Relaxed structures from a DFT study of one triplet O2 molecule in amorphous La2Si2O7

They can include metastable forms, forms that only their symmetry keeps from distorting, and reference structures, such as a clean host or a free molecule. Many lattices were held, and may come from another functional. Learned potentials proposed many of the starting structures, and made any amorphous part.

A cell of the film with one added O2 (20 La, 72 O and 20 Si atoms, net moment 2 μB), relaxed in r2SCAN+rVV10:
112
Lattice="11.6534 -0.298 -0.0912 -0.302 11.5676 0.1782 -0.0929 0.1776 11.7196" pbc="T T T"
O 10.618 2.706 0.018
O 0.962 4.793 0.095
O 1.134 7.396 0.127
La 6.474 5.535 0.16
O 4.784 3.474 0.333
O 1.435 2.246 0.507
La 8.244 2.031 0.736
La 9.283 8.568 0.748
Si 0.381 3.418 0.802
O 6.129 10.666 0.779
O 10.722 6.011 1.216
O 9.856 10.992 1.177
O 5.512 7.866 1.332
La 3.11 7.399 1.525
O 3.442 11.361 1.595
O 6.117 1.5 1.719
Si 5.393 2.93 1.716
O 5.791 10.518 1.944
O 6.643 3.956 1.991
O 7.564 6.52 2.148
O 0.215 3.812 2.404
O 7.711 9.072 2.41
Si 9.974 -0.078 2.542
O 3.809 5.504 2.486
Si 6.632 7.839 2.509
O 10.975 1.218 2.731
O 8.451 0.423 2.753
O 9.173 3.131 2.798
Si 10.971 6.438 2.785
O 10.33 7.937 2.868
O 4.404 2.96 3.024
O 2.761 9.198 3.018
Si 2.996 10.807 3.043
Si 10.681 2.766 3.191
O 0.89 6.898 3.315
O 1.494 11.41 3.287
Si 4.065 4.474 3.68
La 7.846 4.83 3.789
O 10.302 5.412 3.828
O 10.203 10.427 3.801
La 6.428 0.765 4.062
O 6.198 7.846 4.076
La 0.539 9.407 4.126
O 3.969 11.331 4.204
La 1.794 1.681 4.495
O 2.717 4.079 4.538
O 11.177 2.812 4.743
O 5.278 4.905 4.666
La 8.575 8.965 4.668
La 0.798 5.222 5.179
O 7.142 2.533 5.524
O 8.202 6.719 5.619
O 8.04 11.165 5.65
O 10.611 8.454 5.76
O 3.438 1.671 5.947
O 0.969 10.955 5.962
O 8.762 4.321 6.184
La 5.722 6.985 6.266
O 1.234 7.6 6.404
O 5.652 11.139 6.359
O 3.385 6.125 6.46
La 9.615 1.447 6.583
O 10.706 6.014 6.621
O 3.659 8.706 6.637
Si 9.053 5.852 6.684
Si 7.382 3.525 6.806
Si 11.338 7.529 6.826
O 0.612 1.52 6.901
La 4.004 3.708 6.898
Si 7.083 10.689 6.9
La 3.439 11.086 6.938
O 6.261 4.623 7.12
Si 2.754 7.468 7.072
O 1.552 3.93 7.166
O 7.312 9.101 7.158
Si 0.267 11.415 7.374
O 10.354 10.954 7.625
Si 0.669 2.835 7.943
O 7.918 0.069 7.962
O 8.05 2.757 8.036
O 10.772 2.978 7.972
O 8.657 6.155 8.203
O 11.239 8.055 8.303
O 1.327 10.949 8.504
O 4.448 1.999 8.673
O 5.204 7.19 8.726
O 2.59 7.331 8.73
La 8.971 8.491 9.044
O 4.691 10.851 9.067
O 3.704 4.895 9.153
O 1.146 2.308 9.386
Si 3.906 6.468 9.413
Si 5.01 0.768 9.535
Si 7.89 0.224 9.61
La 9.434 4.161 9.608
O 6.529 1 10.128
La 1.036 9.153 10.089
O 9.099 1.108 10.196
O 10.69 6.087 10.338
O 7.58 10.247 10.282
La 5.537 8.937 10.504
La 2.998 3.142 10.598
O 10.489 9.471 10.622
O 3.945 0.755 10.803
La 11.366 0.509 10.886
O 7.642 7.651 10.923
O 4.084 6.806 10.994
O 7.814 4.094 11.162
O 3.392 9.62 11.431
O 1.322 11.109 11.553
Si -0.029 6.366 11.714
Si 2.905 11.12 11.832

A cell of the film with one added O2 (20 La, 72 O and 20 Si atoms, net moment 2 μB), relaxed in r2SCAN+rVV10:
112
Lattice="11.6534 -0.298 -0.0912 -0.302 11.5676 0.1782 -0.0929 0.1776 11.7196" pbc="T T T"
O 10.63 2.772 0.027
Si -0.158 6.362 0.101
O 0.804 5.027 0.227
La 6.449 5.527 0.202
O 0.907 7.577 0.227
O 4.821 3.377 0.293
O 1.478 2.461 0.456
La 8.247 2.052 0.765
Si 0.368 3.562 0.82
La 9.186 8.672 0.762
O 9.899 11.01 1.216
O 10.5 6.107 1.312
O 5.379 7.989 1.362
La 3.013 7.344 1.465
O 3.683 11.095 1.571
O 6.124 1.396 1.712
Si 5.4 2.83 1.688
O 6.652 3.866 1.976
O 7.408 6.588 2.207
O 0.21 3.879 2.444
O 3.832 5.468 2.394
O 7.565 9.206 2.385
Si 6.509 7.953 2.534
Si 10.023 -0.032 2.57
O 11.035 1.266 2.696
O 8.511 0.477 2.796
O 9.183 3.161 2.788
Si 10.839 6.505 2.867
O 10.217 8.014 2.942
O 4.379 2.912 2.969
O 2.746 9.082 3.03
Si 3.149 10.663 3.038
Si 10.682 2.795 3.197
O 0.778 6.932 3.333
O 1.704 11.411 3.255
Si 4.061 4.444 3.602
La 7.787 4.826 3.788
O 10.212 5.45 3.895
O 10.245 10.508 3.859
La 6.476 0.694 4.069
O 6.143 7.956 4.123
La 0.554 9.44 4.078
O 4.164 11.084 4.201
La 1.816 1.683 4.446
O 2.707 4.087 4.467
O 5.269 4.866 4.6
La 8.579 8.98 4.654
O 11.159 2.818 4.753
La 0.788 5.216 5.16
O 7.169 2.515 5.503
O 8.174 6.732 5.612
O 10.643 8.489 5.734
O 8.06 11.133 5.701
O 3.521 1.627 5.821
O 1.032 10.914 5.909
O 8.782 4.318 6.155
La 5.734 7.03 6.279
O 1.249 7.597 6.423
O 3.394 6.105 6.454
O 5.707 11.195 6.463
La 9.651 1.404 6.581
Si 9.054 5.854 6.645
O 10.696 6.048 6.563
O 3.698 8.679 6.626
O 0.639 1.459 6.827
Si 7.416 3.509 6.779
La 4.056 3.682 6.808
Si 11.342 7.553 6.806
La 3.483 11.058 6.914
Si 7.12 10.666 6.972
O 1.606 3.806 7.074
O 6.289 4.609 7.067
Si 2.774 7.456 7.068
O 7.319 9.071 7.202
Si 0.298 11.36 7.31
O 10.389 10.91 7.552
Si 0.724 2.737 7.9
O 8.082 2.746 8.017
O 10.835 2.895 8.009
O 8.008 -0.017 8.062
O 8.675 6.119 8.179
O 11.217 8.037 8.299
O 1.36 10.904 8.446
O 4.467 1.935 8.636
O 2.662 7.331 8.729
O 0.477 5.706 8.783
O 5.273 7.22 8.757
O 3.854 4.88 9.088
La 8.958 8.4 9.116
O 4.729 10.805 9.079
O 1.241 2.173 9.319
Si 3.977 6.457 9.393
Si 5.036 0.724 9.53
O 1.217 5.016 9.476
La 9.411 4.158 9.599
Si 7.918 0.191 9.703
La 0.983 9.217 10.096
O 6.539 0.981 10.15
O 9.109 1.111 10.274
La 3.075 3.111 10.506
O 10.429 6.271 10.467
O 7.569 10.248 10.473
La 5.512 8.94 10.564
O 10.448 9.541 10.612
O 3.971 0.711 10.805
La 11.404 0.595 10.938
O 4.082 6.745 10.994
O 7.569 7.639 10.981
O 7.813 4.112 11.15
O 3.282 9.559 11.311
O 1.344 11.181 11.65
Si 2.94 11.065 11.834

A cell of the film with one added O2 (20 La, 72 O and 20 Si atoms, net moment 2 μB), relaxed in r2SCAN+rVV10:
112
Lattice="11.6534 -0.298 -0.0912 -0.302 11.5676 0.1782 -0.0929 0.1776 11.7196" pbc="T T T"
O 10.704 2.699 -0.033
La 6.38 5.501 0.231
O 9.212 6.184 0.299
O 1.444 1.964 0.424
O 4.783 3.451 0.359
La 8.274 2.005 0.731
Si 0.503 3.222 0.752
La 9.127 8.948 0.796
O 10.07 -0.139 0.953
O 8.993 5.188 1.013
O 11.45 5.603 1.238
O 5.332 8.072 1.361
La 3.074 7.367 1.533
O 3.563 11.152 1.532
O 6.09 1.386 1.644
Si 5.43 2.846 1.697
O 6.73 3.821 1.985
O 7.238 6.596 2.324
O 0.405 3.465 2.384
O 3.964 5.471 2.391
O 10.553 7.826 2.363
O 7.49 9.214 2.438
Si 9.908 -0.013 2.577
Si 11.217 6.372 2.638
Si 6.404 7.991 2.577
O 9.339 3.097 2.741
O 8.403 0.489 2.831
O 4.485 2.93 3.046
O 2.719 9.149 3.044
Si 3.016 10.743 2.996
O 1.531 11.413 3.174
O 10.945 1.067 3.256
Si 10.797 2.722 3.263
O 1.032 6.955 3.422
O 10.019 10.153 3.414
Si 4.135 4.484 3.643
La 7.977 4.825 3.718
O 10.39 5.476 3.694
La 6.373 0.781 4.031
La 0.486 9.422 4.003
O 6.004 8.081 4.159
O 3.951 11.296 4.178
La 1.898 1.706 4.393
O 2.76 4.124 4.473
O 5.301 4.959 4.661
La 8.428 8.982 4.684
O 11.278 2.99 4.788
La 0.885 5.308 5.261
O 7.189 2.605 5.365
O 8.146 6.737 5.6
O 10.565 8.502 5.655
O 8.046 11.153 5.668
O 3.515 1.686 5.88
O 0.953 10.962 5.863
O 8.77 4.365 6.173
La 5.656 6.977 6.234
O 3.274 6.145 6.432
O 5.665 11.265 6.393
La 9.659 1.453 6.478
O 1.186 7.707 6.48
O 10.659 6.088 6.57
O 3.659 8.709 6.649
Si 7.392 3.514 6.712
Si 9.015 5.899 6.686
O 0.695 1.531 6.827
Si 11.257 7.615 6.788
La 4.015 3.709 6.884
Si 7.065 10.717 6.92
La 3.436 11.077 6.889
O 6.265 4.572 7.112
Si 2.717 7.504 7.096
O 7.242 9.113 7.133
O 1.581 3.945 7.189
Si 0.292 11.429 7.291
O 10.38 11.02 7.565
O 8.056 2.657 7.888
Si 0.697 2.814 7.905
O 7.963 -0.029 8.03
O 10.787 2.908 7.951
O 8.639 6.194 8.212
O 11.062 8.118 8.272
O 1.323 10.901 8.426
O 4.395 1.98 8.649
O 5.191 7.204 8.677
O 2.595 7.334 8.751
O 4.688 10.842 9.024
O 3.721 4.892 9.132
La 8.832 8.549 9.061
O 1.181 2.255 9.333
Si 3.929 6.462 9.401
Si 4.964 0.748 9.506
La 9.378 4.054 9.561
Si 7.856 0.273 9.651
O 6.468 1.026 10.109
La 0.961 9.115 10.054
O 9.055 1.215 10.165
O 10.966 5.685 10.263
La 5.458 8.959 10.521
O 7.549 10.354 10.491
La 3.02 3.115 10.568
O 10.398 9.486 10.635
La 11.382 0.526 10.721
O 3.877 0.694 10.759
O 7.492 7.766 10.92
O 7.667 4.009 11.047
O 4.187 6.764 10.985
O 3.283 9.552 11.296
O 1.341 7.326 11.516
Si 0.343 6.062 11.558
O 1.259 11.022 11.576
O 1.224 4.647 11.71
Si 2.857 11.044 11.79

A cell of the film with one added O2 (20 La, 72 O and 20 Si atoms, net moment 2 μB), relaxed in r2SCAN+rVV10:
112
Lattice="11.8269 -0.1896 -0.4347 -0.1991 11.0832 0.3887 -0.4164 0.3654 11.9932" pbc="T T T"
La 5.681 4.326 0.054
O 5.337 -0.041 0.231
O 10.243 5.597 0.315
O 0.593 3.943 0.816
O 4.8 6.604 0.907
Si 2.212 4.288 1.229
La 11.211 1.087 1.305
La 7.4 9.966 1.303
O 8.651 0.977 1.675
O 6.447 2.619 1.745
O 9.826 8.132 1.759
O 2.821 2.922 1.862
O 6.969 7.717 1.975
La 4.289 1.13 2.096
La 8.708 6.013 2.143
O 0.955 8.845 2.129
Si 5.67 6.827 2.269
O 1.612 0.479 2.412
Si 7.841 2.14 2.477
O 2.045 5.276 2.526
O 8.956 3.429 2.593
O 6.159 5.317 2.599
O 5.758 10.175 3.028
O 10.761 10.324 3.025
O 11.474 2.533 3.127
O 3.24 9.828 3.124
Si 1.547 9.985 3.129
Si 9.928 8.912 3.187
O 10.781 5.174 3.297
O 4.68 7.602 3.284
Si 10.343 3.616 3.548
O 8.453 9.429 3.622
La 0.95 6.914 3.718
Si 4.645 9.176 3.651
O 7.441 1.751 4.006
O 4.306 2.162 4.096
La 2.132 3.085 4.302
O 10.697 7.967 4.28
La 5.839 3.872 4.616
O 8.368 6.261 4.692
O 1.218 9.546 4.661
O 9.926 3.509 5.096
O 4.85 9.354 5.237
La 7.032 10.497 5.179
O 3.632 4.603 5.307
O 1.088 5.13 5.65
O 2.652 7.119 5.557
La 11.031 10.236 5.599
La 10.491 5.675 5.989
O 6.066 6.006 6.029
Si 7.542 6.715 6.018
Si 2.6 5.59 6.109
O 11.553 1.296 6.443
O 7.308 8.304 6.393
La 2.85 9.355 6.35
O 8.96 10.92 6.357
O 2.224 2.326 6.615
O 7.177 3.334 6.564
La 9.317 2.008 6.831
Si 1.252 1.24 7.34
O 8.469 6.164 7.299
O 10.487 8.791 7.338
O 1.21 10.713 7.391
O 3.025 5.477 7.701
O 3.864 11.054 7.669
O 10.433 3.981 7.803
O 6.562 11.091 7.841
Si 5.356 0.548 7.981
O 5.346 2.226 8.013
Si 6.562 3.354 8.032
La 5.087 6.897 7.99
La 8.369 9.455 8.326
O -0.056 6.774 8.384
O 3.144 8.308 8.443
Si 11.121 7.933 8.551
La 3.103 3.251 8.732
O 5.99 4.688 8.727
O 9.547 0.327 8.862
O 1.774 1.336 8.893
O 7.836 2.816 8.995
Si 11.387 3.712 9.069
O 1.111 4.295 9.431
O 6.942 7.724 9.371
O 11.308 2.145 9.497
O 4.942 0.272 9.586
La 8.434 5.646 9.633
O 9.855 7.682 9.585
La 2.427 10.178 9.693
La 1.854 6.596 9.93
O 0.404 8.89 9.907
Si 10.335 0.984 10.078
O 10.625 4.615 10.251
O 4.394 6.553 10.38
Si 7.88 2.517 10.646
O 4.531 2.632 10.834
Si 5.246 1.181 10.927
O 6.888 1.271 10.931
O 9.343 1.938 11.045
Si 6.971 8.035 10.989
O 7.492 3.911 11.295
O 2.855 8.518 11.327
O 8.098 9.139 11.328
O 5.537 8.761 11.385
Si 4.238 7.759 11.482
O 1.617 1.858 11.605
O 7.118 6.553 11.649
O 10.803 11.084 11.562
O 2.12 0.739 11.695
Si 11.147 5.327 11.661
O 0.291 6.764 11.779
La 10.767 8.608 11.753
O 2.679 5.044 11.926

A cell of the film with one added O2 (20 La, 72 O and 20 Si atoms, net moment 2 μB), relaxed in r2SCAN+rVV10:
112
Lattice="11.8269 -0.1896 -0.4347 -0.1991 11.0832 0.3887 -0.4164 0.3654 11.9932" pbc="T T T"
La 5.864 4.317 0.063
O 10.604 5.86 0.627
O 3.558 3.738 0.732
O 0.739 4.049 0.776
O 4.834 6.543 0.856
La 7.646 9.956 1.232
La 11.477 0.996 1.279
O 1.705 8.373 1.261
O 9.808 8.669 1.484
Si 2.169 3.78 1.572
O 6.497 2.617 1.658
O 2.346 7.423 1.707
O 8.671 0.943 1.79
La 4.271 1.369 1.807
O 7.044 7.73 1.799
O 1.957 2.225 2.07
O 1.01 10.636 2.078
Si 5.729 6.902 2.194
La 8.9 6.193 2.349
Si 7.849 2.158 2.479
O 8.934 3.459 2.622
O 6.223 5.434 2.664
O 5.804 10.347 2.769
O 2.142 4.749 2.875
O 4.73 7.828 3.084
Si 9.992 9.002 3.084
O 3.29 10.147 3.052
O 11.38 2.344 3.224
O 10.819 10.376 3.305
O 10.816 5.006 3.456
Si 4.683 9.406 3.479
Si 1.665 10.28 3.488
Si 10.298 3.466 3.616
O 8.476 9.327 3.564
O 10.638 7.661 3.733
O 4.286 2.348 3.823
La 1.005 6.581 3.871
O 7.357 1.855 4.004
O 1.375 8.873 4.241
O 1.781 0.292 4.309
La 2.113 2.761 4.579
La 5.819 3.922 4.597
O 8.401 6.26 4.681
La 7.092 10.588 4.999
O 4.858 9.542 5.074
O 9.876 3.379 5.173
O 3.679 4.417 5.574
La 11.128 10.516 5.627
O 2.836 6.999 5.709
O 1.117 5.08 5.789
La 10.431 5.543 6.011
O 6.072 6.081 5.952
Si 7.539 6.791 5.952
Si 2.651 5.479 6.237
O 7.312 8.388 6.248
O 8.997 11.021 6.233
La 2.825 9.393 6.254
O 7.237 3.431 6.613
La 9.201 1.973 6.924
O 2.217 2.318 6.934
O -0.263 1.522 7.132
O 6.818 0.214 7.17
O 8.466 6.272 7.233
O 10.44 8.891 7.181
O 3.91 11.035 7.528
Si 1.246 1.204 7.619
O 1.254 10.71 7.58
Si 5.386 0.653 7.741
O 5.207 2.325 7.769
O 2.981 5.447 7.854
La 5.032 6.859 7.9
Si 6.485 3.344 8.015
O 10.237 4.088 8.018
O -0.082 6.885 8.158
La 8.308 9.466 8.17
Si 11.1 8.034 8.371
O 3.215 8.365 8.371
O 6.053 4.722 8.719
O 9.548 0.288 8.776
La 3.04 3.294 8.915
O 7.583 2.565 9.039
O 1.771 1.282 9.175
Si 11.264 3.781 9.239
O 6.888 7.711 9.2
O 5.165 0.339 9.361
O 9.84 7.713 9.408
La 8.398 5.59 9.475
O 11.197 2.203 9.596
O 0.981 4.393 9.567
La 1.783 6.748 9.654
O 0.398 8.937 9.751
La 2.619 10.219 9.766
Si 10.279 0.937 10.036
O 4.263 6.352 10.372
O 10.511 4.657 10.459
O 4.701 2.743 10.6
Si 7.76 2.386 10.697
Si 5.125 1.189 10.765
Si 6.957 8.021 10.816
O 9.191 1.707 11.039
O 8.052 9.179 11.076
O 6.715 1.222 11.225
O 2.844 8.401 11.224
O 5.482 8.651 11.214
O 7.575 3.857 11.259
Si 4.215 7.625 11.398
O 10.818 11.016 11.424
O 7.238 6.56 11.471
La 10.637 8.653 11.478
O 0.367 6.808 11.555
O 4.172 0.38 11.736
Si 11.274 5.451 11.713

A cell of the film with one added O2 (20 La, 72 O and 20 Si atoms, net moment 2 μB), relaxed in r2SCAN+rVV10:
112
Lattice="11.8269 -0.1896 -0.4347 -0.1991 11.0832 0.3887 -0.4164 0.3654 11.9932" pbc="T T T"
La 5.877 4.272 0.184
O 10.704 5.799 0.67
O 0.879 4.061 0.751
O 4.916 6.611 0.939
O 3.67 3.454 1.178
La 11.526 1.055 1.336
La 7.761 9.95 1.314
O 6.478 2.586 1.735
O 9.797 8.365 1.679
Si 2.182 3.812 1.751
O 8.689 0.948 1.853
O 7.152 7.705 1.944
O 1.019 8.373 1.918
La 3.984 1.179 1.99
O 1.492 11.072 2.095
La 8.898 6.062 2.251
Si 5.851 6.833 2.283
O 1.765 2.372 2.394
Si 7.83 2.136 2.537
O 3.411 9.542 2.453
O 6.326 5.321 2.621
O 8.92 3.439 2.696
Si 1.76 9.607 2.674
O 5.876 10.196 2.714
O 2.151 4.928 2.912
O 10.994 10.306 3.066
Si 10.1 8.937 3.175
O 11.271 2.247 3.435
O 4.963 7.631 3.373
Si 4.718 9.241 3.352
O 10.85 4.991 3.467
Si 10.262 3.479 3.719
La 1.022 6.815 3.798
O 8.689 9.482 3.777
O 4.115 2.248 4.023
O 7.333 1.825 4.065
O 10.834 7.819 4.107
O 1.581 9.319 4.268
La 5.758 3.85 4.627
La 1.991 3.046 4.701
O 8.403 6.413 4.661
O 4.623 9.792 4.865
La 6.987 10.576 5.047
O 9.798 3.512 5.263
La 10.885 10.541 5.538
O 3.646 4.535 5.555
O 2.796 7.122 5.684
O 1.12 5.19 5.839
Si 7.492 6.823 5.945
La 10.429 5.702 5.986
O 6.075 6.02 5.963
Si 2.652 5.617 6.25
O 7.11 8.396 6.316
La 2.829 9.444 6.288
O 8.863 11.056 6.316
O 7.176 3.418 6.64
O 11.44 1.377 6.66
O 2.105 2.392 6.924
La 9.151 2.038 6.983
O 6.7 0.215 7.204
O 8.446 6.373 7.239
O 1.138 10.843 7.192
O 10.404 9.037 7.263
Si 1.132 1.222 7.518
O 3.782 11.141 7.65
Si 5.308 0.72 7.809
O 5.148 2.399 7.813
O 3.038 5.54 7.855
La 5.142 6.935 7.981
Si 6.456 3.39 8.064
O 10.134 4.158 8.068
O -0.074 7.035 8.14
La 8.282 9.522 8.255
Si 11.101 8.153 8.418
O 3.265 8.448 8.428
O 6.119 4.799 8.746
O 9.521 0.309 8.851
La 2.94 3.315 8.883
O 1.658 1.212 9.069
O 7.526 2.575 9.091
Si 11.211 3.793 9.225
O 6.956 7.781 9.346
O 5.141 0.426 9.438
O 0.902 4.434 9.427
La 8.439 5.662 9.507
O 9.883 7.779 9.467
O 11.165 2.213 9.601
La 1.826 6.888 9.557
O 0.452 9.055 9.744
La 2.644 10.303 9.891
Si 10.257 0.954 10.111
O 4.515 6.598 10.364
O 10.516 4.603 10.517
O 4.684 2.866 10.568
Si 5.072 1.315 10.827
Si 7.724 2.42 10.75
Si 7.058 8.077 10.965
O 9.156 1.74 11.086
O 2.853 4.922 11.141
O 8.163 9.23 11.213
O 6.654 1.295 11.321
O 7.563 3.899 11.31
O 2.922 8.483 11.32
O 0.32 6.807 11.432
O 5.619 8.78 11.424
Si 4.328 7.754 11.489
O 10.798 11.071 11.55
O 7.363 6.615 11.612
O 4.01 0.568 11.735
La 10.798 8.621 11.66
O 2.446 5.821 11.911
Si -0.494 5.614 12.135

A cell of the film with one added O2 (20 La, 72 O and 20 Si atoms, net moment 2 μB), relaxed in r2SCAN+rVV10:
112
Lattice="11.8269 -0.1896 -0.4347 -0.1991 11.0832 0.3887 -0.4164 0.3654 11.9932" pbc="T T T"
La 5.864 4.261 0.132
O 10.63 5.81 0.606
O 0.832 4.134 0.735
O 3.589 3.736 0.911
O 5.027 6.557 0.871
O 2.486 6.383 1.052
La 7.73 9.973 1.25
La 11.521 1.097 1.261
O 9.77 8.418 1.59
O 6.462 2.602 1.726
Si 2.166 3.885 1.67
O 1.657 0.035 1.754
O 8.683 0.972 1.777
O 7.173 7.729 1.848
La 3.959 1.212 1.859
O 2.885 7.043 2.001
O 0.855 8.486 2.042
O 1.853 2.382 2.216
Si 5.899 6.847 2.234
La 8.903 6.098 2.258
Si 7.834 2.145 2.497
O 6.375 5.351 2.626
O 3.32 9.591 2.606
O 8.927 3.45 2.655
O 5.823 10.247 2.663
Si 1.654 9.679 2.799
O 2.039 4.805 3.001
O 10.932 10.367 3.037
Si 10.06 8.987 3.087
O 11.343 2.332 3.3
O 5.01 7.67 3.299
Si 4.718 9.271 3.351
O 10.822 5.03 3.453
O 8.611 9.471 3.647
Si 10.281 3.493 3.656
La 0.938 6.778 3.83
O 4.141 2.238 3.891
O 7.371 1.817 4.032
O 10.771 7.863 4.031
O 1.456 9.451 4.404
La 2.002 2.965 4.616
La 5.773 3.825 4.572
O 8.426 6.357 4.656
O 4.711 9.722 4.9
La 7.033 10.56 5.008
O 9.853 3.447 5.208
O 3.644 4.479 5.518
La 11.012 10.386 5.525
O 2.743 7.051 5.616
O 1.092 5.105 5.824
O 6.077 6.001 5.932
Si 7.513 6.778 5.929
La 10.437 5.614 6.019
Si 2.626 5.544 6.206
O 7.175 8.357 6.282
La 2.894 9.362 6.285
O 8.951 10.964 6.257
O 11.518 1.29 6.584
O 7.225 3.382 6.585
La 9.21 1.954 6.905
O 2.177 2.312 6.873
O 6.782 0.187 7.176
O 8.445 6.287 7.227
O 10.457 8.89 7.207
O 1.222 10.733 7.271
Si 1.201 1.157 7.494
O 3.867 11.056 7.596
Si 5.372 0.661 7.768
O 5.195 2.337 7.758
O 3.017 5.487 7.811
La 5.13 6.834 7.943
Si 6.499 3.334 8.002
O 10.251 4.059 8.016
O -0.047 6.903 8.185
La 8.332 9.451 8.201
Si 11.139 8.053 8.412
O 3.299 8.343 8.423
O 6.113 4.726 8.703
O 9.597 0.261 8.788
La 2.995 3.267 8.835
O 1.717 1.185 9.049
O 7.568 2.532 9.036
Si 11.275 3.739 9.232
O 6.954 7.698 9.261
O 5.174 0.378 9.393
O 9.882 7.742 9.439
La 8.439 5.609 9.497
O 11.228 2.166 9.627
O 0.992 4.372 9.552
La 1.847 6.757 9.643
O 0.482 8.987 9.715
La 2.661 10.219 9.821
Si 10.29 0.907 10.07
O 4.314 6.355 10.409
O 4.66 2.808 10.547
O 10.506 4.569 10.472
Si 7.743 2.384 10.697
Si 5.08 1.26 10.777
Si 7.036 8.035 10.875
O 9.164 1.681 11.028
O 8.104 9.216 11.124
O 5.55 8.675 11.231
O 6.66 1.274 11.274
O 7.581 3.861 11.254
O 2.912 8.408 11.296
O 0.258 6.815 11.377
Si 4.299 7.636 11.426
O 7.328 6.576 11.532
O 10.816 11.033 11.525
La 10.779 8.618 11.632
O 4.041 0.484 11.687
Si 11.275 5.443 11.651

A cell of the film with one added O2 (20 La, 72 O and 20 Si atoms, net moment 2 μB), relaxed in r2SCAN+rVV10:
112
Lattice="11.8146 0.2902 0.0813 0.3112 12.132 0.1225 0.0809 0.1179 11.0929" pbc="T T T"
Si 0.506 2.496 0.057
O 7.094 2.504 0.235
O 3.962 8.613 0.257
O 6.593 8.314 0.363
La 8.495 6.875 0.521
Si 5.194 7.513 0.57
O 10.915 11.241 0.69
O 11.15 1.897 0.795
O 10.003 8.798 0.754
La 3.413 3.094 1.032
Si 3.546 10.048 1.009
O 1.042 3.554 1.151
O 4.904 10.861 1.276
La 0.614 5.82 1.448
O 7.873 11.734 1.418
O 7.338 4.917 1.554
Si 6.984 3.329 1.68
La 0.846 11.947 1.969
O 5.503 2.834 2.132
O 3.18 5.195 2.194
O 5.04 7.207 2.174
O 2.792 9.722 2.437
La 5.692 0.363 2.597
O 2.943 1.167 2.601
O 1.33 7.502 2.648
La 9.579 10.396 2.629
O 8.064 2.795 2.79
O 8.354 7.69 2.794
Si 4.197 6.088 3.047
O 11.985 10.142 3.119
O 10.031 0.302 3.162
O 10.738 5.779 3.201
Si 1.495 8.952 3.24
O 6.814 9.885 3.39
O 11.642 2.619 3.679
O 5.359 5.183 3.833
O 0.862 2.926 3.891
La 7.909 5.49 3.857
Si 7.564 8.567 3.914
Si 2.781 0.414 4.042
O 3.605 6.994 4.228
O 1.653 11.82 4.226
O 4.388 11.569 4.32
La 4.646 9.173 4.366
O 6.797 0.598 4.609
La 9.133 1.68 4.577
Si 10.937 5.818 4.805
O 6.647 7.585 4.763
O 2.03 8.982 4.785
O 8.859 9.225 4.805
O 4.544 3.16 5.183
O 10.811 7.413 5.33
O 2.72 1.391 5.366
Si 5.29 4.589 5.371
O 9.663 4.956 5.392
O 0.572 5.116 5.358
O 6.857 4.361 5.738
Si 9.732 8.445 5.939
Si 6.44 0.534 6.183
Si 3.852 2.157 6.227
La 2.367 6.818 6.172
La 0.953 10.503 6.254
O 4.451 5.433 6.451
O 10.839 12.284 6.54
O 5.011 1.109 6.726
O 4.657 9.26 6.693
O 7.785 1.212 6.799
O 10.382 2.684 6.827
O 8.725 7.546 6.834
O 10.44 9.52 6.893
O 6.707 11.088 6.866
La 0.725 3.536 7.187
O 1.22 8.371 7.427
Si 10.894 1.301 7.543
O 3.123 2.746 7.531
La 8.431 3.982 7.57
Si 5.696 9.982 7.661
O 0.649 1.214 7.761
La 9.072 11.293 7.9
O 2.324 10.967 7.997
O 1.306 5.559 8.114
Si 7.848 7.598 8.22
O 6.9 8.959 8.229
O 10.466 5.203 8.315
O 7.17 6.153 8.348
O 3.359 6.923 8.65
La 11.252 7.563 8.664
O 10.039 0.852 8.837
O 6.464 3.229 8.835
La 5.066 5.17 8.806
La 2.89 0.608 8.99
O 5.066 10.684 8.981
La 2.437 9.142 9.303
Si 2.246 5.965 9.401
O 8.931 7.837 9.396
O 7.112 0.702 9.617
Si 10.476 4.578 9.83
O 11.671 9.661 9.756
O 9.232 3.58 9.911
O 11.884 3.69 9.875
Si 6.315 2.079 9.968
O 2.956 4.704 10.094
O 9.184 10.685 10.107
O 1.307 6.933 10.312
O 4.77 1.833 10.398
O 1.85 1.662 10.814
O 5.273 6.314 10.795
Si 10.556 10.1 10.822
La 6.803 10.681 10.784
O 10.578 5.795 10.902
La 9.193 1.191 11.046
O 2.568 10.898 11.133
